First-principles data

According to r²SCAN-D4/SMD//B3LYP-D4, the reaction SiF3(Ge(GeH3)3) + H2O → SiF3(OH) + GeH(GeH3)3 in aqueous solution (undissociated molecules at 1 mol/L in pure water, no explicit solvent) (remark: checked against only a few measurements) has a Gibbs energy of reaction at 25 °C of -90.4 kJ/mol. According to r²SCAN-D4/SMD//B3LYP-D4, the reaction HCl + Ge(OH)3(NHGeF3) → GeF3Cl + Ge(OH)3(NH2) in aqueous solution (undissociated molecules at 1 mol/L in pure water, no explicit solvent) (remark: checked against only a few measurements) has a Gibbs energy of reaction at 25 °C of -19.4 kJ/mol. At the ωB97M-V/C-PCM//B3LYP-D4 level, the reaction SiF2(OH)(CH3) + NH2OH → CH4 + SiF2(OH)(ONH2) in aqueous solution (undissociated molecules at 1 mol/L in pure water, no explicit solvent) (remark: checked against only a few measurements) shows a Gibbs energy of reaction at 25 °C of -75.1 kJ/mol. According to PBE0-D3(BJ)/SMD//B3LYP-D4, the reaction HCl + Al(OH)2(AsH2)(H2O) → AsH3 + AlCl(OH)2(H2O) in aqueous solution (undissociated molecules at 1 mol/L in pure water, no explicit solvent) (remark: checked against only a few measurements) has a Gibbs energy of reaction at 25 °C of -114.8 kJ/mol. According to PBE0-D3(BJ)/SMD//B3LYP-D4, the aqueous reaction H2O2 + In(OH)2(NHInCl2(H2O))(H2O) → InCl2(OOH)(H2O) + In(OH)2(NH2)(H2O) (undissociated molecules at 1 mol/L in pure water, no explicit solvent) (remark: checked against only a few measurements) has a Gibbs energy of reaction at 25 °C of 24.9 kJ/mol. At the DLPNO-CCSD(T)/CBS//B3LYP-D4 plus ωB97M-V/SMD solvation level, the aqueous reaction HCl + Ge(OH)(SiH3)3 → H2O + GeCl(SiH3)3 (undissociated molecules at 1 mol/L in pure water, no explicit solvent) (remark: checked against only a few measurements) shows a Gibbs energy of reaction at 25 °C of -64.9 kJ/mol. At the ωB97M-V/SMD//B3LYP-D4 level, the formation of Si(OH)2(CH3)(OC(O)(CH3)) and SiH3(OH) from CH3COOH and Si(OH)2(CH3)(OSiH3) in water (undissociated molecules at 1 mol/L in pure water, no explicit solvent) (remark: checked against only a few measurements) shows a Gibbs energy of reaction at 25 °C of 22.1 kJ/mol and an electronic energy of reaction of 22.6 kJ/mol. At the DLPNO-CCSD(T)/CBS//B3LYP-D4 plus ωB97M-V/SMD solvation level, the reaction SiF3(CH2F) + H2O → CH3F + SiF3(OH) in aqueous solution (undissociated molecules at 1 mol/L in pure water, no explicit solvent) (remark: checked against only a few measurements) shows a Gibbs energy of reaction at 25 °C of -125.6 kJ/mol. According to r²SCAN-D4/SMD//B3LYP-D4, the reaction HF + GeH(GeH3)(SiH3)2 → GeF(GeH3)(SiH3)2 + H2 in aqueous solution (undissociated molecules at 1 mol/L in pure water, no explicit solvent) (remark: checked against only a few measurements; the continuum hydrates HF too weakly) has a Gibbs energy of reaction at 25 °C of -23.4 kJ/mol. According to LC-ωPBE-D3(BJ)/SMD//B3LYP-D4, the aqueous-phase conversion of Si(OH)3(OGa(OH)2(H2O)) and H3PO4 into P(O)(OH)2(OGa(OH)2(H2O)) and Si(OH)4 (undissociated molecules at 1 mol/L in pure water, no explicit solvent) (remark: checked against only a few measurements) has a Gibbs energy of reaction at 25 °C of -26.1 kJ/mol. According to PBE0-D3(BJ)/SMD//B3LYP-D4, the aqueous reaction H2O2 + Al(NH2)2(NH3)(NHAl(NH2)2(NH3)) → Al(NH2)2(NH3)(OOH) + Al(NH2)3(NH3) (undissociated molecules at 1 mol/L in pure water, no explicit solvent) (remark: checked against only a few measurements) has a Gibbs energy of reaction at 25 °C of -35.7 kJ/mol. According to PBE0-D3(BJ)/SMD//B3LYP-D4, the reaction S(O)2(OH)(OOH) + SiH(GeH3)3 → H2SO4 + SiH(GeH3)2(OGeH3) in aqueous solution (undissociated molecules at 1 mol/L in pure water, no explicit solvent) (remark: checked against only a few measurements) has a Gibbs energy of reaction at 25 °C of -408.7 kJ/mol.